Relaxed structures from a DFT study of interstitial O near the interface of amorphous Al2O3 on amorphous InGaZn4O7

They can include metastable forms and reference structures, such as a clean host or a free molecule. Learned potentials proposed many of the starting structures, and made any amorphous part.

A periodic cell (Al52Ga11In11O156Zn44, charge -1, net moment 1 μB), relaxed in r2SCAN:
274
Lattice="11 0 0 0 11 0 0 0 25.5228" pbc="T T T"
Al 3.6 1.353 0.037
Zn 3.527 4.399 0.076
Zn 0.534 1.336 0.196
O 5.492 3.923 0.195
O 8.521 7.72 0.158
Al 10.655 4.572 0.373
Zn 2.175 6.975 0.441
Zn 5.054 8.608 0.381
Ga 6.635 0.489 0.494
Zn 10.471 7.888 0.457
O 6.987 9.718 0.566
In 7.514 5.779 0.673
O 3.184 8.843 0.81
Zn 8.577 2.304 1.431
O 5.957 7.165 1.439
O 2.934 5.585 1.475
O 3.9 1.895 1.695
O 10.396 1.559 1.811
O 6.832 1.371 2.083
O 7.702 3.979 2.066
O 0.86 7.573 2.091
In 7.709 8.418 2.098
O 10.807 4.457 2.164
In 5.639 3.193 2.323
Zn 4.415 6.489 2.421
O 8.659 6.573 2.554
Zn 1.317 5.666 2.667
Zn 2.348 8.886 2.662
Zn 10.708 10.863 2.712
O 9.526 9.33 2.868
O 1.658 10.686 2.98
Ga 3.018 0.975 3.051
Zn 0.291 2.753 3.197
O 4.741 4.843 3.4
Zn 10.451 7.659 3.508
In 8.908 4.791 3.634
O 6.935 9.573 3.608
O 3.765 7.889 3.654
Zn 6.286 0.603 3.801
O 2.123 2.43 3.844
O 4.367 10.977 3.779
O 5.56 2.469 4.373
Zn 5.253 8.951 4.426
Ga 8.651 10.022 4.514
O 1.784 5.456 4.553
O 10.303 0.135 4.688
O 10.091 3.284 4.695
In 3.253 3.906 4.822
O 0.908 8.39 4.783
Zn 5.692 5.714 4.854
O 9.876 6.32 5.034
Zn 2.534 7.264 5.103
Zn 1.028 10.334 5.136
O 7.728 0.501 5.195
O 7.513 4.968 5.257
O 6.329 7.369 5.517
Zn 4.303 0.549 5.657
O 8.911 8.678 5.741
Zn 9.406 1.574 5.772
Ga 8.111 6.892 5.842
In 0.09 4.751 6.009
O 2.441 0.238 6.126
O 5.245 9.886 6.132
In 6.474 3.21 6.167
O 4.677 4.589 6.168
In 10.742 7.964 6.538
O 1.814 3.613 6.668
O 3.33 7.828 6.78
Zn 6.752 0.071 6.896
Zn 1.525 1.675 6.946
O 5.261 1.581 7.022
Zn 5.357 8.299 7.197
O 7.954 2.041 7.256
O 10.678 1.426 7.412
O 0.748 6.335 7.394
O 0.767 9.5 7.399
Zn 2.763 9.641 7.38
O 9.679 4.491 7.596
O 8.656 7.029 7.687
Zn 4.832 5.166 8.004
Zn 2.487 6.84 8.194
Zn 9.606 2.762 8.322
O 6.526 4.193 8.258
O 6.709 9.824 8.415
Ga 2.046 3.846 8.539
O 5.613 6.894 8.483
Zn 0.025 10.857 8.503
Zn 4.192 1.149 8.552
Zn 7.437 5.804 8.685
O 2.502 2.065 8.786
Zn 6.884 2.398 8.889
Zn 10.484 5.669 8.876
O 3.82 10.274 8.9
In 8.209 8.604 9.04
O 3.232 5.127 9.069
O 0.566 4.031 9.587
O 9.472 10.166 9.559
O 2.43 7.644 9.897
O 5.612 1.421 9.956
O 8.624 2.195 10.081
Zn 5.662 10.278 10.092
O 1.102 10.905 10.12
O 7.561 7.049 10.302
O 10.476 6.961 10.295
Zn 5.504 7.295 10.371
Ga 8.58 0.403 10.711
In 2.806 9.575 10.654
In 2.018 1.67 10.845
Ga 1.126 7.172 11.077
Zn 3.458 5.094 11.2
O 4.769 8.87 11.241
Zn 10.726 9.781 11.178
O 3.555 3.167 11.306
O 7.201 10.426 11.304
O 6.543 3.827 11.441
Ga 5.249 2.439 11.458
Ga 8.316 3.431 11.488
Zn 0.382 4.359 11.495
Zn 8.937 6.957 11.683
O 3.221 0.267 11.829
O 9.486 4.805 11.771
O 4.932 6.149 11.9
O 9.861 0.293 12.024
O 1.154 8.768 11.984
O 1.713 5.714 12.097
O 0.693 2.567 12.193
O 9.364 8.684 12.541
Zn 6.423 5.338 12.802
Ga 10.245 1.717 13.024
O 8.475 2.339 12.987
Zn 4.638 7.836 12.984
Zn 7.699 9.636 13.009
O 5.319 1.59 13.09
Al 3.903 0.517 13.402
O 7.998 6.349 13.497
Zn 10.958 8.713 13.652
Zn 9.782 5.487 13.775
O 2.911 7.5 13.874
Zn 1.649 2.853 14.113
Al 1.911 5.942 14.056
O 6.263 8.342 14.058
Zn 4.534 3.012 14.244
O 3.034 4.422 14.269
O 0.578 4.495 14.255
O 0.187 6.896 14.326
O 4.149 9.988 14.316
O 3.005 1.604 14.393
O 6.316 4.135 14.415
O 0.008 1.609 14.636
Ga 7.826 3.055 14.599
O 1.201 9.82 14.719
O 7.212 10.581 14.652
O 9.283 4.049 14.908
Al 7.528 7.373 14.922
Al 2.764 8.941 14.891
Al 5.719 9.781 15.235
Al 0.36 0.159 15.565
O 8.901 8.007 15.83
Al 8.08 0.159 16.029
O 7.805 1.865 15.982
Al 10.743 3.884 15.957
O 4.389 5.703 16.045
O 1.93 6.042 16.021
O 9.734 10.53 15.98
Al 5.944 4.832 16.11
Al 0.325 6.764 16.133
O 4.666 3.245 16.224
Al 3.039 4.414 16.19
O 6.834 6.41 16.2
O 1.53 3.312 16.275
O 3.115 8.486 16.549
O 5.33 0.185 16.563
O 10.241 5.561 16.747
O 6.159 8.865 16.696
Al 9.727 9.034 16.946
O 7.42 4.2 17.044
O 0.348 8.297 17.034
O 0.969 0.573 17.076
Al 4.905 1.783 17.186
O 9.947 3.015 17.275
Al 3.47 6.519 17.388
Al 1.649 2.058 17.527
Al 8.039 2.606 17.622
Al 8.655 5.376 17.579
Al 6.422 7.447 17.776
Al 1.924 8.727 17.831
O 7.711 10.865 17.764
O 3.317 1.577 17.971
O 3.101 4.74 17.969
Al 6.028 10.197 17.972
O 6.228 2.336 18.292
O 5.007 6.571 18.429
O 7.785 6.589 18.566
O 2.398 7.243 18.616
O 9.536 9.426 18.682
O 2.21 10.069 18.883
O 1.157 2.935 18.979
O 8.886 1.849 19.052
Al 10.271 3.092 19.095
O 6.005 8.806 19.113
Al 8.934 0.095 19.238
O 9.147 4.543 19.157
O 5.067 0.123 19.328
Al 3.308 0.387 19.283
Al 2.52 4.191 19.517
Al 5.745 3.104 19.778
O 3.95 3.099 20.145
O 6.437 4.704 20.086
O 1.123 5.308 20.075
Al 5.171 5.941 20.071
Al 10.014 8.494 20.08
Al 8.16 5.627 20.17
O 0.736 8.41 20.192
O 10.686 0.238 20.309
Al 2.015 6.974 20.338
O 9.335 6.986 20.479
Al 1.183 10.148 20.466
O 3.554 5.579 20.64
Al 5.038 8.641 20.584
O 7.759 10.816 20.577
Al 6.097 0.329 20.843
O 2.45 0.428 20.842
O 10.535 3.032 20.948
O 3.309 8.331 20.995
O 5.905 2.047 21.188
O 5.839 7.147 21.2
Al 0.552 4.378 21.432
Al 10.733 1.437 21.682
O 9.514 9.18 21.658
O 5.294 9.988 21.672
Al 4.252 2.612 21.882
O 8.352 5.554 22.045
O 2.167 3.771 22.053
O 1.82 6.639 22.155
Al 9.018 7.299 22.202
Al 8.403 10.481 22.247
O 0.951 10.056 22.411
O 9.222 1.133 22.538
Al 3.266 5.331 22.521
Al 2.335 0.317 22.634
O 3.952 1.14 22.817
O 4.696 4.077 22.829
Al 2.962 8.059 22.772
O 6.836 0.297 23.039
O 1.049 1.621 22.959
O 10.765 4.81 22.977
O 7.612 7.948 22.997
Al 5.96 7.209 23.086
O 4.198 6.813 23.172
O 10.423 7.486 23.294
O 7.523 3.377 23.408
Al 8.932 4.581 23.359
Al 10.61 9.298 23.406
Al 5.061 10.554 23.402
O 3.256 9.825 23.508
Al 7.883 1.659 23.56
Al 0.809 6.351 23.683
Al 1.625 3.274 23.785
O 8.963 9.934 23.914
Al 6.012 4.216 24.019
O 2.256 5.09 24.103
O 5.732 8.847 24.103
O 6.527 5.874 24.207
O 1.931 7.848 24.257
Al 7.68 8.881 24.555
O 3.015 2.749 24.756
Al 2.107 9.555 25.031
O 5.026 0.403 25.1
O 0.388 3.169 25.125
O 9.047 4.71 25.144
O 0.281 9.516 25.126
O 8.018 1.469 25.279
O 0.304 6.136 25.441
O 2.153 0.325 25.46

A periodic cell (Al52Ga11In11O156Zn44, charge +1, net moment 1 μB), relaxed in HSE06:
274
Lattice="11 0 0 0 11 0 0 0 25.5228" pbc="T T T"
Al 3.617 1.348 0.019
Zn 3.569 4.396 0.027
Zn 0.553 1.342 0.145
O 5.518 3.896 0.152
O 8.56 7.76 0.16
Al 10.688 4.592 0.34
Zn 2.246 6.964 0.343
Zn 10.518 7.911 0.413
Zn 5.096 8.646 0.356
Ga 6.652 0.506 0.456
In 7.576 5.835 0.649
O 7.006 9.738 0.555
O 3.208 8.839 0.762
Zn 8.618 2.315 1.383
O 3.007 5.619 1.42
O 6.021 7.213 1.409
O 3.959 1.868 1.678
O 10.437 1.573 1.802
O 6.851 1.393 2.049
O 7.786 3.999 2.055
O 10.871 4.484 2.132
O 0.888 7.604 2.108
In 7.751 8.458 2.088
In 5.728 3.231 2.227
Zn 4.463 6.555 2.362
Zn 1.38 5.704 2.569
O 8.678 6.608 2.558
Zn 2.392 8.894 2.59
Zn 10.709 10.904 2.728
O 9.553 9.365 2.906
Ga 3.059 0.979 3.022
O 1.689 10.685 3.021
Zn 0.34 2.788 3.145
O 4.895 4.91 3.28
Zn 10.487 7.689 3.522
In 8.955 4.837 3.63
O 3.825 7.941 3.639
O 6.968 9.592 3.612
Zn 6.266 0.662 3.756
O 2.181 2.442 3.808
O 4.378 0.02 3.859
O 5.508 2.589 4.328
O 1.997 5.455 4.441
Zn 5.336 8.954 4.457
Ga 8.668 10.028 4.536
In 3.498 3.846 4.606
O 10.311 0.161 4.747
O 10.208 3.37 4.707
Zn 5.779 5.749 4.788
O 0.941 8.39 4.884
O 9.997 6.292 5.014
Zn 1.063 10.343 5.03
O 7.748 0.564 5.118
Zn 2.622 7.311 5.069
O 7.597 5.035 5.284
O 6.356 7.378 5.558
Zn 4.16 0.395 5.743
In 0.426 4.82 5.718
O 8.941 8.63 5.723
Zn 9.441 1.622 5.83
Ga 8.136 6.882 5.916
O 4.65 4.704 6.07
In 6.414 3.291 6.166
O 5.269 9.822 6.231
O 2.328 0.132 6.266
Zn 6.635 0.197 6.638
In 10.748 7.937 6.575
O 1.808 3.553 6.685
O 3.256 7.768 6.848
O 5.208 1.574 6.949
Zn 1.496 1.651 7.035
O 8.077 2.337 7.129
Zn 5.283 8.127 7.167
O 0.6 6.144 7.396
Zn 2.65 9.557 7.541
O 10.67 1.447 7.598
O 8.809 6.873 7.728
O 0.686 9.305 7.752
Zn 4.714 5.188 7.961
O 6.273 4.091 8.19
Zn 2.326 6.785 8.227
O 7.153 9.283 8.377
O 7.337 10.571 8.378
Zn 9.635 2.786 8.531
Ga 2.011 3.818 8.531
O 5.63 6.828 8.544
Zn 4.23 1.129 8.563
Zn 0.041 10.848 8.689
Zn 6.962 2.417 8.84
O 2.567 2.098 8.913
Zn 7.335 5.644 8.857
Zn 10.319 5.609 8.902
O 3.839 10.26 8.943
O 3.146 5.124 9.098
O 8.815 4.415 9.335
In 8.807 8.264 9.412
O 0.453 4.008 9.454
O 9.596 10.106 9.831
O 2.35 7.671 9.891
O 5.638 1.458 9.973
O 8.527 2.016 10.102
O 10.426 7.071 10.235
O 1.209 0.002 10.322
Zn 5.58 7.352 10.409
O 7.564 7.005 10.479
In 2.795 9.561 10.674
Zn 5.424 10.545 10.689
Ga 8.537 0.337 10.824
In 2.204 1.716 11.009
Ga 8.442 3.666 11.129
Ga 1.052 7.245 11.084
Zn 3.456 5.171 11.2
O 4.703 8.824 11.311
Ga 5.392 2.562 11.425
O 6.624 3.93 11.351
Zn 0.422 4.366 11.413
O 7.17 10.329 11.394
O 3.688 3.235 11.517
Zn 10.845 10.09 11.516
O 3.643 0.297 11.761
O 9.614 4.92 11.879
O 4.953 6.158 11.934
Zn 8.904 6.858 11.906
O 1.171 8.802 12.047
O 1.681 5.77 12.065
O 9.696 0.413 12.249
O 0.715 2.615 12.163
O 9.39 8.596 12.67
Zn 6.439 5.297 12.803
O 8.455 2.669 12.912
Zn 4.718 7.808 13.033
O 5.646 1.637 13.125
Zn 7.783 9.588 13.08
Ga 10.169 1.971 13.161
Al 4.149 0.53 13.43
O 7.987 6.194 13.674
Zn 0 8.548 13.724
Zn 9.66 5.232 13.859
O 2.985 7.525 13.905
Ga 7.11 2.429 14.137
Zn 4.283 3.261 14.109
Al 1.99 6.062 14.07
O 6.335 8.312 14.129
O 3.161 1.662 14.2
Zn 1.538 2.686 14.176
O 2.699 4.422 14.253
O 0.204 6.644 14.255
O 0.201 1.207 14.415
O 10.538 3.687 14.43
O 6.157 4.062 14.351
O 4.22 9.987 14.352
O 7.195 10.637 14.626
O 1.223 9.611 14.845
Al 7.552 7.308 15.017
Al 2.844 8.916 14.966
Al 5.782 9.751 15.28
Al 0.354 10.982 15.576
O 7.795 1.884 15.774
O 9.042 7.804 15.862
Al 8.115 0.176 15.998
O 4.324 5.67 16.024
O 1.801 5.995 16.011
O 9.697 10.404 15.964
Al 5.878 4.766 16.08
Al 0.169 6.701 16.084
O 4.566 3.217 16.167
Al 10.758 3.757 16.151
Al 2.941 4.424 16.173
O 1.488 3.234 16.282
O 6.782 6.366 16.254
O 5.321 0.15 16.572
O 10.088 5.4 16.598
O 3.174 8.411 16.605
O 6.39 8.897 16.714
O 7.387 4.145 16.982
Al 9.719 8.954 16.986
O 0.896 0.525 17.073
Al 4.83 1.769 17.139
O 0.321 8.185 17.083
O 9.836 2.855 17.27
Al 3.499 6.476 17.427
Al 7.95 2.522 17.545
Al 1.605 1.981 17.561
Al 8.535 5.351 17.562
O 7.731 0.026 17.74
Al 6.408 7.451 17.814
Al 1.914 8.645 17.85
O 3.056 4.716 17.949
O 3.274 1.52 17.958
Al 6.083 10.243 17.995
O 6.156 2.339 18.217
O 5.012 6.548 18.446
O 7.772 6.591 18.576
O 2.409 7.186 18.634
O 9.468 9.43 18.677
O 1.079 2.934 18.943
O 2.215 10.03 18.85
O 8.769 1.9 19.117
Al 10.182 3.067 19.126
O 9.158 4.571 19.11
O 5.965 8.814 19.08
O 5.089 0.134 19.331
Al 8.937 0.14 19.254
Al 3.328 0.329 19.267
Al 2.5 4.178 19.506
Al 5.734 3.097 19.734
O 3.938 3.104 20.115
O 6.445 4.69 20.065
O 1.128 5.29 20.078
Al 5.182 5.926 20.09
O 0.725 8.41 20.146
Al 9.999 8.504 20.068
Al 8.174 5.626 20.163
O 10.669 0.253 20.261
Al 2.019 6.953 20.341
Al 1.174 10.143 20.427
O 9.326 6.998 20.468
O 3.561 5.574 20.644
Al 5.033 8.638 20.574
O 7.748 10.793 20.56
O 2.437 0.421 20.795
Al 6.104 0.343 20.872
O 10.522 3.027 20.958
O 3.306 8.328 20.978
O 5.9 2.067 21.157
O 5.848 7.155 21.192
Al 0.56 4.361 21.43
O 9.523 9.187 21.648
Al 10.744 1.422 21.672
O 5.286 9.985 21.657
Al 4.253 2.63 21.853
O 2.179 3.763 22.046
O 8.37 5.552 22.029
O 1.829 6.638 22.142
Al 9.025 7.299 22.191
Al 8.404 10.48 22.226
O 0.94 10.08 22.361
O 9.23 1.121 22.513
Al 3.277 5.335 22.509
Al 2.342 0.321 22.584
Al 2.974 8.064 22.746
O 3.951 1.147 22.774
O 4.708 4.082 22.819
O 1.059 1.617 22.944
O 6.833 0.322 22.985
O 10.782 4.82 22.967
O 7.628 7.941 22.998
Al 5.971 7.219 23.078
O 4.208 6.825 23.164
Al 8.955 4.589 23.344
O 10.43 7.494 23.278
O 7.556 3.387 23.393
Al 10.612 9.309 23.367
Al 5.059 10.562 23.377
Al 7.896 1.666 23.523
O 3.251 9.844 23.48
Al 0.812 6.357 23.651
Al 1.64 3.275 23.769
O 8.963 9.947 23.891
Al 6.044 4.225 23.989
O 2.274 5.096 24.088
O 5.752 8.869 24.077
O 6.54 5.884 24.207
O 1.93 7.872 24.213
Al 7.697 8.891 24.54
O 3.008 2.74 24.758
Al 2.118 9.571 24.994
O 5.043 0.409 25.067
O 0.391 3.177 25.096
O 9.076 4.743 25.126
O 0.296 9.543 25.081
O 8.03 1.478 25.244
O 0.344 6.158 25.427
O 2.174 0.319 25.497

A periodic cell (Al52Ga11In11O156Zn44), relaxed in HSE06:
274
Lattice="11 0 0 0 11 0 0 0 25.5228" pbc="T T T"
Al 3.614 1.346 0.033
Zn 3.568 4.401 0.032
Zn 0.553 1.344 0.167
O 5.518 3.893 0.157
O 8.562 7.76 0.154
Al 10.688 4.591 0.34
Zn 2.227 6.983 0.376
Zn 10.514 7.913 0.428
Zn 5.092 8.64 0.358
Ga 6.647 0.502 0.467
O 7.005 9.735 0.552
In 7.575 5.827 0.658
O 3.206 8.848 0.771
Zn 8.62 2.292 1.408
O 3.006 5.621 1.421
O 6.014 7.208 1.401
O 3.96 1.852 1.691
O 10.442 1.559 1.815
O 6.85 1.38 2.062
O 7.787 3.978 2.061
O 10.88 4.481 2.126
O 0.895 7.6 2.103
In 7.756 8.45 2.086
In 5.725 3.22 2.242
Zn 4.466 6.547 2.371
O 8.653 6.583 2.533
Zn 1.385 5.697 2.585
Zn 2.399 8.899 2.618
Zn 10.746 10.896 2.766
O 9.563 9.36 2.892
O 1.702 10.679 3.043
Ga 3.068 0.966 3.054
Zn 0.349 2.787 3.148
O 4.891 4.903 3.288
Zn 10.509 7.705 3.543
In 8.959 4.83 3.631
O 3.83 7.931 3.643
O 6.971 9.578 3.602
Zn 6.272 0.657 3.785
O 2.187 2.446 3.803
O 4.395 0.006 3.872
O 5.502 2.582 4.334
O 2.007 5.454 4.447
Zn 5.35 8.929 4.472
Ga 8.666 10.028 4.524
In 3.493 3.836 4.628
O 10.221 3.372 4.695
O 10.316 0.147 4.758
Zn 5.77 5.733 4.808
O 0.944 8.369 4.882
O 10.007 6.278 4.99
O 7.744 0.547 5.128
Zn 2.633 7.313 5.089
Zn 1.039 10.314 5.16
O 7.598 5.037 5.278
O 6.343 7.368 5.567
In 0.428 4.819 5.723
O 8.939 8.609 5.675
Zn 4.23 0.389 5.767
Zn 9.454 1.607 5.84
Ga 8.121 6.876 5.899
O 4.66 4.678 6.085
In 6.426 3.259 6.178
O 5.307 9.797 6.235
O 2.385 0.17 6.259
In 10.725 7.918 6.587
Zn 6.729 0.072 6.721
O 1.824 3.567 6.681
O 3.278 7.781 6.856
O 5.277 1.541 6.97
Zn 1.519 1.652 7.059
O 8.138 2.401 7.094
Zn 5.327 8.152 7.236
O 0.604 6.149 7.4
Zn 2.663 9.568 7.55
O 10.685 1.472 7.589
O 0.678 9.423 7.559
O 8.816 6.914 7.694
Zn 4.719 5.12 7.983
O 6.26 3.999 8.226
Zn 2.356 6.783 8.222
O 7.452 10.746 8.446
Zn 9.624 2.819 8.505
Ga 1.999 3.838 8.533
O 5.634 6.772 8.541
Zn 4.23 1.151 8.567
Zn 0.001 10.842 8.662
Zn 6.948 2.239 8.784
O 6.853 9.441 8.765
O 2.566 2.12 8.904
Zn 7.298 5.569 8.891
Zn 10.302 5.661 8.929
O 3.85 10.268 8.937
O 3.144 5.135 9.113
O 8.822 4.442 9.327
In 8.59 8.326 9.309
O 0.445 4.037 9.448
O 2.287 7.757 9.832
O 9.608 10.034 9.819
O 5.606 1.399 9.98
O 8.542 2.027 10.073
O 10.379 7.122 10.238
Zn 5.64 10.287 10.275
O 1.196 10.989 10.256
Zn 5.553 7.281 10.415
O 7.537 6.969 10.474
Ga 8.527 0.315 10.732
In 2.83 9.599 10.707
In 2.167 1.702 10.99
Ga 1.03 7.274 11.046
Ga 8.426 3.652 11.106
Zn 3.449 5.126 11.24
O 4.725 8.807 11.276
Ga 5.388 2.493 11.418
O 6.61 3.89 11.363
Zn 0.411 4.382 11.406
O 3.686 3.203 11.527
Zn 10.84 10.055 11.461
O 7.148 10.441 11.462
O 3.486 0.299 11.836
Zn 8.936 6.891 11.847
O 9.598 4.911 11.859
O 1.676 5.794 12.039
O 4.938 6.135 11.958
O 1.174 8.805 12.05
O 9.719 0.419 12.159
O 0.711 2.631 12.159
O 9.379 8.599 12.704
Zn 6.454 5.279 12.791
O 8.46 2.662 12.923
Zn 4.73 7.825 13.016
Ga 10.165 1.939 13.109
Zn 7.79 9.628 13.067
O 5.607 1.647 13.159
Al 4.103 0.536 13.443
O 7.989 6.199 13.655
Zn 0.009 8.563 13.712
Zn 9.651 5.231 13.827
O 2.994 7.534 13.899
Ga 7.105 2.42 14.133
Zn 4.286 3.252 14.096
Al 1.991 6.075 14.05
O 6.332 8.318 14.131
Zn 1.53 2.693 14.162
O 2.71 4.438 14.241
O 3.154 1.664 14.288
O 0.212 6.657 14.251
O 0.172 1.218 14.407
O 10.569 3.725 14.425
O 6.17 4.064 14.357
O 4.217 9.989 14.362
O 7.203 10.64 14.642
O 1.227 9.62 14.853
Al 7.561 7.311 14.993
Al 2.847 8.92 14.964
Al 5.784 9.755 15.27
Al 0.356 10.997 15.568
O 7.789 1.889 15.787
O 9.033 7.819 15.867
Al 8.117 0.183 16.009
O 4.335 5.688 16.022
O 1.812 6.009 16.01
O 9.703 10.42 15.979
Al 10.764 3.782 16.142
Al 5.883 4.774 16.07
Al 0.176 6.709 16.074
O 4.575 3.24 16.174
Al 2.951 4.437 16.159
O 1.493 3.256 16.281
O 6.805 6.372 16.253
O 5.32 0.162 16.575
O 10.092 5.42 16.608
O 3.171 8.411 16.606
O 6.356 8.899 16.718
O 7.385 4.156 16.99
Al 9.722 8.962 16.984
O 0.903 0.544 17.063
Al 4.831 1.781 17.128
O 0.321 8.188 17.084
O 9.843 2.876 17.262
Al 3.495 6.49 17.416
Al 1.612 1.999 17.547
Al 7.954 2.541 17.539
Al 8.53 5.372 17.551
O 7.726 0.01 17.748
Al 6.407 7.457 17.808
Al 1.911 8.649 17.846
O 3.059 4.728 17.944
O 3.278 1.532 17.958
Al 6.071 10.244 17.99
O 6.159 2.34 18.219
O 5.008 6.56 18.446
O 7.767 6.6 18.584
O 2.409 7.194 18.638
O 9.476 9.432 18.68
O 2.206 10.036 18.848
O 1.084 2.942 18.938
O 8.779 1.9 19.101
Al 10.186 3.076 19.114
O 9.154 4.576 19.105
O 5.973 8.82 19.089
Al 8.931 0.14 19.248
O 5.08 0.132 19.334
Al 3.321 0.336 19.261
Al 2.5 4.184 19.495
Al 5.731 3.101 19.73
O 3.936 3.111 20.113
O 6.441 4.693 20.065
O 1.131 5.293 20.082
Al 5.182 5.933 20.085
Al 10.001 8.505 20.07
Al 8.173 5.628 20.16
O 0.726 8.412 20.156
O 10.668 0.254 20.266
Al 2.024 6.957 20.344
Al 1.172 10.146 20.429
O 9.331 6.997 20.47
O 3.563 5.579 20.646
Al 5.037 8.642 20.577
O 7.748 10.806 20.564
O 2.437 0.421 20.796
Al 6.099 0.346 20.865
O 10.524 3.03 20.951
O 3.31 8.332 20.984
O 5.895 2.068 21.154
O 5.849 7.156 21.195
Al 0.565 4.359 21.43
O 9.518 9.188 21.648
Al 10.743 1.427 21.67
O 5.291 9.988 21.662
Al 4.248 2.633 21.851
O 2.183 3.76 22.048
O 8.37 5.552 22.028
O 1.833 6.64 22.145
Al 9.027 7.298 22.191
Al 8.405 10.487 22.227
O 0.94 10.081 22.365
O 9.232 1.127 22.519
Al 3.279 5.335 22.51
Al 2.341 0.322 22.586
O 3.949 1.15 22.773
O 4.708 4.08 22.822
Al 2.978 8.063 22.752
O 1.06 1.621 22.939
O 6.835 0.324 22.994
O 10.782 4.819 22.965
O 7.629 7.939 23.001
Al 5.973 7.216 23.081
O 4.211 6.821 23.166
Al 8.954 4.59 23.345
O 10.435 7.494 23.273
O 7.556 3.385 23.397
Al 10.613 9.308 23.37
Al 5.06 10.565 23.38
Al 7.898 1.665 23.535
O 3.252 9.845 23.481
Al 0.818 6.358 23.657
Al 1.643 3.272 23.773
O 8.964 9.948 23.89
Al 6.043 4.222 23.995
O 2.272 5.091 24.087
O 5.75 8.867 24.077
O 6.542 5.88 24.208
O 1.938 7.868 24.221
Al 7.697 8.891 24.541
O 3.009 2.74 24.768
Al 2.118 9.571 24.999
O 5.041 0.411 25.07
O 0.39 3.174 25.095
O 9.077 4.743 25.125
O 0.297 9.537 25.081
O 8.028 1.475 25.255
O 0.341 6.159 25.425
O 2.17 0.321 25.488
